polar orthorhombic (Pca21) HfO2 with Sc on 6.25% of the cation sites and compensating vacancies on 1.56% of the O sites, (111) film at -1% biaxial strain, one quasi-random Hf30Sc2O63 cell, single domain, axis 1 the long one and 3 along the polarization as counted from fluorite by DFT (LDA) (remark: not checked against measurements) -> d$_{33}$,eff of a clamped film along the film normal -1.53 pm/V